When Fe2RhCo (space group P4/mmm) (+1.12% shear strain between [100] and [001]) is calculated with DFT (PBE), the density of states within about 0.2 eV of the Fermi level is 0.803 states/eV per atom, the mean Fermi velocity is 2.955 10⁵ m/s, the spin polarisation near the Fermi level is -65.76 % and the largest spin moment on one atom is 2.952 μB.
We ran DFT-LDA on wurtzite indium antimonide (uniaxially strained by +1.5% along [1-100], zero transverse strain) and found that its energy relative to the unstrained cell is 1.780 meV/atom and its uniaxial stress, positive in tension is 1.126 GPa.
We ran HSEsol on Pb<sub>3</sub>Zr<sub>2</sub>TiO<sub>9</sub> (space group Pm, no. 6) (-1% isotropic strain within the (001) plane) and found that its theoretical smallest direct gap is 4.098 eV.
We ran EAM (force field) on Cu<sub>3</sub>Al (space group P4/mmm, no. 123) and found that its volume is 13 Å³ per atom.
We ran DFT (PBEsol) on lithium thiophosphate (Li<sub>3</sub>PS<sub>4</sub>) (space group I-42m, no. 121) ([110] axis strained uniaxially by -1%) (remark: without LO-TO splitting) and found that its highest zone-center phonon frequency is 531 cm⁻¹.
We ran DFT (PBEsol) on InAl<sub>7</sub>N<sub>8</sub> (space group P4/mmm, no. 123) (+2% isotropic strain within the (001) plane) (remark: doubtful) and found that its mean electron effective mass is 0.37 electron masses.
We ran DFT (PBEsol) on BaPbTi<sub>2</sub>O<sub>6</sub> (space group Pmm2, no. 25) and found that its theoretical band gap is 2.0 eV.
We ran PET-OMat-S (machine-learned potential) on V<sub>2</sub>WMo (space group Fm-3m, no. 225) and found that its longitudinal speed of sound in a polycrystal is 5.219 km/s, its transverse speed of sound in a polycrystal is 2.171 km/s and its elastic Debye temperature is 299.3 K.